First-principles data

r²SCAN ΔSCF on HSE06 geometries predicts that an In atom (bonded to 6 O at 2.15 to 2.41 Å; bonded to the added O; 0.6 Å into the amorphous InGaZn4O7 from the interface) at interstitial O (charge 0; 2.5 Å into the amorphous InGaZn4O7 from the interface) in a stack of a-Al2O3-coated a-InGaZn4O7 (remark: atoms' shifts narrowly missed their lab check; one small model of the interface; includes a wider rearrangement of the stack; atoms move off their sites) has an indium 3d binding energy minus its average over the interior of the amorphous InGaZn4O7 lacking the defect of 0.35 eV. optB88-vdW//rev-vdW-DF2 gives the reaction HCOOH* → HCOO* + H* on Rh(211) precovered with 1.7 (EtCp) per nm² (1.78 nm² cell) (remark: the same calculation in rev-vdW-DF2 missed its lab check on clean surfaces' barriers; any barrier to entering the layer is left out) a transition-state energy referenced to the vapour-phase reactant of -0.80 eV. TASK predicts that oxygen interstitial near the heterointerface of an amorphous HfO2 film on amorphous InGa3Zn2O8 (0.7 Å into the amorphous HfO2 from interface 1, bonded to 2 O at charge +2, bonded to 2 Hf + 2 Zn at charge -2) (remark: one site in one model; shallow levels aren't counted; includes a wider rearrangement of the stack) has a stable charge state at the VBM of amorphous InGa3Zn2O8 of 2 e and a most stable charge state when E_F lies at the CBM of a-InGa3Zn2O8 of -2 e. BEEF-vdW on rev-vdW-DF2 geometries predicts that an ordered monolayer of the carboxylic acid C13H26O2 (R-COOH → RCOO* + ½ H2, R = dodecyl) on clean β-Mo2N (001) surface (3.69 molecules per nm², 2 per cell) (remark: this kind of calculation missed its lab check; r2SCAN+rVV10's magnetism here may be an artefact; such changes were mostly too negative) has a WF shift vs. uncoated substrate of -0.79 eV. DFT-r2SCAN gives an O atom (bonded to 3 Ga and 1 Zn; 2.67 Å from the defect) at interstitial H (charge +1; as a hydroxyl; nearest metals Ga at 2.3 Å, Ga at 2.4 Å, Zn at 2.5 Å, Zn at 2.9 Å and Ga at 3.1 Å) in amorphous InGaZnO_x (In/Ga/Zn molar ratio 1/3/2) (remark: not checked against measurements; a learned potential made the glass; includes a lasting rearrangement of the glass; without the cell's charged background, about 0.2 eV higher per unit of positive charge; with the core hole its sign may differ) an O 1s binding energy shift without final-state effects, relative to the O average in the defect-free film of 0.17 eV and an initial-state O 1s core-level binding energy shift relative to the same atom in the defect-free structure of -0.10 eV. DFT-PBEsol predicts that the band of the wag of CH2 bonded to C and Ru (the lower in wavenumber of 2 such; one mode per cell) at the reacting site after the step Ru(dmbd)(CO)3 → Ru(dmbd)(CO)2* + CO* (dmbd = 2,3-dimethylbutadiene) on bare molybdenum (110) substrate (1.1 nm² cell) (remark: such values missed their lab check in r2SCAN+rVV10; the product may have lower forms) has a harmonic frequency of 867 cm⁻¹. binary-encounter-Bethe (BEB) theory on G0W0 levels//ωB97X-D3(BJ) gives gaseous Se(CF3) (name: (trifluoromethyl)selenium) (remark: not checked against measurements) a Maxwellian EII rate coefficient at kT_e = 2 eV of 1.6e-16 m³/s, a Maxwellian EII rate coefficient at kT_e = 3 eV of 1.4e-15 m³/s, a Maxwellian EII rate coefficient at kT_e = 5 eV of 9.2e-15 m³/s and a Maxwellian EII rate coefficient at kT_e = 10 eV of 5.1e-14 m³/s. optB88-vdW//rev-vdW-DF2 predicts that CH3 adsorbed on Ru(0001) precovered with 1.3 hfac per nm² (1.59 nm² cell, hfac: hexafluoroacetylacetonate) (remark: the same calculation in rev-vdW-DF2 missed its lab check on clean surfaces) has an E_ads (negative if bound) of -2.45 eV. PBEsol ΔSCF on r²SCAN+rVV10 geometries gives an I atom (in I3Ti; bonded to Ti, and to Hf of the surface) of reacted TiI4 (split into I3Ti (on Hf and O) and I (on Hf)) on clean m-HfO2(-111) (coverage 0.76 per nm²) (remark: its lab check passed, but had no case like this; other products may be lower) an I 3d5/2 BE (vs. E_vac of the adsorbate-free surface, one-point calibration to experiment) of 624.80 eV. DFT-PBEsol gives the band of the O-H stretch of weakly hydrogen-bonded OH bonded to Si (the higher in wavenumber of 2 such; 2 modes per cell) at the reacting site before the step O-H* + SiMe3(NEt2) → O-SiMe2(NEt2)* + CH4 on α-cristobalite SiO2(101) with 4.9 single silanols per nm² (1.6 nm² cell) (remark: not checked against measurements; rough, from few k-points) an IR intensity per cell summed over both in-plane directions of 790 km/mol. DFT-r2SCAN predicts that an O atom (bonded to 1 In and 2 Ga; 2.43 Å from the defect) at an O vacancy with two H 3.9 and 4.1 Å away (charge 0; as two H on metals; the missing O was bonded to 3 Ga; the metals nearest to the vacant site are Ga at 2.1 Å, Ga at 2.1 Å, Ga at 2.8 Å, Ga at 2.9 Å and Ga at 2.9 Å) in amorphous In-Ga-O with In:Ga = 1:5 (remark: not checked against measurements; a learned potential made the glass; includes a lasting rearrangement of the glass; with the core hole its sign may differ) has an O 1s binding energy shift without final-state effects, relative to the O average in the defect-free film of -0.33 eV and an initial-state O 1s core-level binding energy shift relative to the same atom in the defect-free structure of -0.51 eV. HISS predicts that a Si vacancy near the SiO2/4H-SiC(1-100) interface (2.1 Å into the 4H-SiC from interface 2, at a site bonded to 4 C, Fermi level at the VBM of 4H-SiC, against Si) (remark: one site in one model; not checked against measurements) has a formation energy, charge state -1 of 10.03 eV, a formation energy, charge state -2 of 13.11 eV and a formation energy, charge state -3 of 16.76 eV. DFT-r2SCAN predicts that pentatungsten trisilicide (W5Si3) (I4/mcm) (W5Si3-type structure, in tension along [100], other stresses relaxed) has a tensile modulus at low strain of 397 GPa. HSE06-D3(BJ)//r²SCAN+rVV10 predicts that the etch step (*Ge)2(*GeH)Ge(SH) + HCl(g) → (*Ge)2(*GeH)GeCl + H2S(g) (HCl replacing SH) on Ge(100)-(2×1), with one SH and one H on each dimer, and every SH on the same side of the row (at the Ge that starts bonded to S at 2.27, Ge at 2.45, Ge at 2.46 and Ge at 2.51 Å, whose 2.27 Å bond breaks, 1.28 nm² cell) (remark: not checked against measurements) has an adsorption energy ΔE_ads of the unreacted species (more negative = more strongly bound) of -0.41 eV, an E_rxn (non-interacting products minus non-interacting reactants) of -0.14 eV, a reaction energy from separated reactants to adsorbed products of -0.39 eV and a desorption energy E_des of the volatile product of 0.26 eV. rev-vdW-DF2 predicts that the band of the Ga-O stretch of O bonded to Ga and W (one mode per cell) at the reacting site before the step O-WF5* + H2O → O-WF4(OH)* + HF (earlier: WF6 binds at O-H and loses F as HF) on a-InGaZnO4 with 6.9 surface OH sites per nm² (1.2 nm² cell) (remark: one small patch, and a learned potential made the glass) has a mean length of the bonds involved in the stretch of 1.916 Å. DFT-HSE06 predicts that the oxygen vacancy with added NH near the interface of amorphous Al2O3 on β-Ga2O3(-201) (1.1 Å into the amorphous Al2O3 from interface 1) (remark: one site in one model; the passivant doesn't stay bonded at the defect; this method missed its lab check) has a 14N isotropic hyperfine interaction at the main spin-bearing atom, charge state +1 of 25.5 MHz. DFT-r2SCAN gives Mn migration by the vacancy mechanism in NbAl3 (I4/mmm) (on Al's site, paired with a vacancy of Al) (remark: not checked against measurements) a solute–vacancy binding enthalpy at 0 K (positive when the pair is bound) of -0.08 eV. ωB97M-V//ωB97X-D3(BJ) gives the reactant complex of the gas-phase abstraction Sc(Me-amd)Cp2 + H → Sc(CH3NC(CH3)NCH2)Cp2 + H2 (doublet; Me-amd: N,N'-dimethylacetamidinate) (remark: not checked against measurements) a relative enthalpy at 298 K (vs. separated reactants) of 0.8 kJ/mol. r²SCAN ΔSCF on r²SCAN+rVV10 geometries predicts that a surface Ta atom (bonded to 5 N, and to C of the adsorbate; 0.4 Å below the adsorbate-free surface's top heavy atom; one of 2 alike) beside reacted CF3 (split into CF2 (on Ta) and F (on Ta)) on clean, distorted cubic TaN(100) surface (coverage 0.65 per nm²) (remark: its lab check passed, but had no case like this; the thin slab distorts; the surface is metastable, as it has a lower form; the slab is probably too thin, so it may be 0.4 eV off; other products may be lower) has a tantalum 4f7/2 core-electron binding energy shift (ΔCEBE) from the same level in the substrate of -0.48 eV, an initial-state contribution to the Ta 4f7/2 core-level shift relative to the substrate peak of -0.61 eV and a core-hole screening contribution to the Ta 4f7/2 BE shift relative to the substrate signal of 0.13 eV. HSE06 at r²SCAN's lattice gives the complex formed by a nitrogen-on-oxygen substitution and the hydrogen interstitial in rhombohedral lanthanum aluminum oxide (charge 0, C1 symmetry, local vibrational mode: the highest of 2, mainly a stretch of N-H) a harmonic vibrational frequency of 3599 cm⁻¹. DFT-HSE06 predicts that the complex formed by a hafnium-on-silicon substitution and a nitrogen monovacancy in beta-trisilicon tetranitride (in its lowest form at each charge) (remark: not checked against measurements) has a relaxation volume in charge state 0 of 6.5 Å^3. DFT-HSE06 predicts that Ga on As's site next to S on As's site in zinc-blende GaAs (F-43m) (charge +1, spin 1, about Cs symmetry, nucleus: As with 4 Ga at 2.45 to 2.49 Å, 3.94 Å from the atom with the most spin, mean of 2 alike) (remark: the ground state is unsure) has an eQV_zz/h at the ⁷⁵As nucleus of -25.8 MHz, an EFG asymmetry parameter η of 0.51, a Voronoi atomic spin population ρ of 0.068 electrons, a PAW-sphere s spin population of the atom of 0.002 electrons, an integrated p spin density inside the atomic PAW sphere of 0.037 electrons and a d-orbital spin population in the atom's PAW sphere of 0.001 electrons. HISS predicts that hydrogen interstitial near the heterointerface of an amorphous Al2O3 film on amorphous SiO2 (1.5 Å into the amorphous Al2O3 from interface 1, bonded to 1 O at charge +1, bonded to 2 Al at charge -1) (remark: one site in one model; the H stays a proton, with its electrons on the stack's own atoms; its depth differs with its charge; the same calculation in HSE06 missed its lab check) has a disproportionation energy U_eff for 2 D^q → D^(q+1) + D^(q−1), q = 0 of -3.38 eV. rev-vdW-DF2 predicts that the formation of SiH3SiH2SiH2* and H* from Si3H8* on the Ni/Si-terminated NiSi(111) slab with CH2CHCH2 preadsorbed at a surface density of 1.7 nm⁻² (1.16 nm² cell) (remark: this method missed its lab check on clean surfaces' barriers; the saddle has no imaginary mode on a rigid slab; any barrier to entering the layer is left out; the saddle is mainly another motion than the bond's breaking) has a transition-state energy referenced to the vapour-phase reactant of -0.51 eV.